First-principles data

Ru$_{3}$Co$_{3}$Ge$_{2}$Si [P-62m, hexagonal] | optPBE-vdW | net magnetic moment μ: 0.62 μB/atom
FeCuCa$_{2}$O$_{3}$Se [P4/nmm, tetragonal], (100) facet, 3.8 Å thin film | DFT-HSE06 | net magnetic moment μ: 0.61 μB/atom
K2IrO4 [C2/m] | DFT (LDA) (remark: doubtful: the smearing may have much effect on the result) | net magnetic moment μ: 0.12 μB/atom
AlB2-type CrB$_{2}$ [P6/mmm, hexagonal] | DFT (LDA) | net magnetic moment μ: 0.26 μB/atom
Mn$_{2}$GeI$_{6}$ [P-31m, trigonal], atomically thin sheet, number of layers: 1 | PBEsol+SOC (remark: not the ground state) | net magnetic moment μ: 1.11 μB/atom
Ir$_{2}$Fe [P-3m1, trigonal], (11-20) facet, 5.3 Å thin film | DFT-HSE06 | net magnetic moment μ: 1.48 μB/atom
ScRu2CoGa4 [R-3m], (11-20) surface, 4.2 Å film | DFT-PBEsol | net magnetic moment μ: 0.10 μB/atom
Al$_{4}$CuCo$_{2}$Ru [I4/mmm, tetragonal], (100) facet, 7.9 Å thin film | DFT-HSE06 | net magnetic moment μ: 0.29 μB/atom
MnBaP [P4/nmm, tetragonal], (100) facet, 9.4 Å thin film | DFT-r2SCAN | net magnetic moment μ: 0.66 μB/atom
CrSbSe [P2$_{1}$3, cubic] | MGGAC | net magnetic moment μ: 1.00 μB/atom
Rh$_{6}$MnTa [P4/mmm, tetragonal] | DFT-PBEsol | net magnetic moment μ: 0.35 μB/atom
Rh3Ni4, (001) film, about 12 Å thick ({100} on the underlying cubic axes), with Ru for the outermost Rh | DFT (LDA) | net magnetic moment μ: 0.28 μB/atom
monoclinic FeAsO$_{4}$ [P2$_{1}$/c, monoclinic] | r2SCAN+rVV10 (remark: not the ground state) | net magnetic moment μ: 0.83 μB/atom
Ni$_{2}$Pt$_{2}$CoMn [P2/m, monoclinic], (110) facet, 13.7 Å thin film | DFT-PBEsol | net magnetic moment μ: 1.14 μB/atom
Ag$_{2}$RhF$_{8}$ [C2/m, monoclinic], (100) facet, 4.8 Å thin film | DFT-HSE06 | net magnetic moment μ: 0.27 μB/atom
Co$_{2}$CaB$_{2}$N [I4/mmm, tetragonal], (100) facet, 3.4 Å thin film | DFT-PBEsol | net magnetic moment μ: 0.21 μB/atom
Co2Pd2Ni5, (100) film, about 10 Å thick (on the ordered crystal's own axes), with Mn for the outermost Co | DFT-PBEsol | net magnetic moment μ: 1.08 μB/atom
U₄Ir₄TlIn [P4/m, no. 83] | DFT (LDA) | net magnetic moment μ: 0.16 μB/atom
Pt$_{6}$MnMg$_{5}$ [Immm, orthorhombic], (001) facet, 12.4 Å thin film | DFT-PBEsol | net magnetic moment μ: 0.38 μB/atom
Ir$_{4}$Cr, film, in (110) orientation,, approx. thickness: 8 Å, orientation: {210} (parent cubic basis), substitution: Co for outermost Ir | PBEsol+SOC | net magnetic moment μ: 0.41 μB/atom
Ba2YOsO6 [Fm-3m] | DFT-r2SCAN (remark: not the ground state) | net magnetic moment μ: 0.30 μB/atom
CdFe$_{2}$Mn$_{2}$Ta [C2, monoclinic] | vdW-DF-cx | net magnetic moment μ: 0.77 μB/atom
MnAlSi [Pnma], (010) surface, 4.5 Å film | PBEsol+SOC (remark: doubtful) | net magnetic moment μ: 0.67 μB/atom
CoYSb$_{2}$ [P4/nmm, tetragonal], (100) facet, 8.5 Å thin film | PBEsol+SOC | net magnetic moment μ: 0.09 μB/atom
V$_{2}$ZrHfS$_{8}$ [C2/m, monoclinic] | rVV10 | net magnetic moment μ: 0.17 μB/atom
AgCo$_{5}$Ti$_{4}$ [P4/mmm, tetragonal], (101) facet, 11.7 Å thin film | DFT-PBEsol | net magnetic moment μ: 0.12 μB/atom
CdV$_{2}$Cl$_{6}$ [C2/m, monoclinic] | HISS (remark: not the ground state) | net magnetic moment μ: 0.67 μB/atom
Co$_{3}$Rh [Pm-3m, cubic], (311) facet, 4.3 Å thin film | DFT-r2SCAN | net magnetic moment μ: 1.78 μB/atom
CrPd2Au6 [C2/m], (010) surface, 4.0 Å film | DFT-HSE06 (remark: not the ground state) | net magnetic moment μ: 0.52 μB/atom
CoNiCu3Al5 [P4mm], (110) surface, 6.2 Å film | DFT-PBEsol | net magnetic moment μ: 0.00 μB/atom
Ce$_{2}$LiO$_{3}$H [Immm, orthorhombic], (100) facet, 6.9 Å thin film | DFT-HSE06 | net magnetic moment μ: 0.29 μB/atom
MnNi2, (001) film, about 11 Å thick ({100} on the underlying cubic axes), with Fe for the outermost Mn | BEEF-vdW | net magnetic moment μ: 1.46 μB/atom